LDA gives Cu4ZnCdO8 (space group #216) (remark: doubtful: it includes the strain energy of another functional's geometry) an excess enthalpy over a mechanical mixture of Fd-3m Cu2ZnO4 and Fd-3m Cu2CdO4 of 9.394 meV/atom.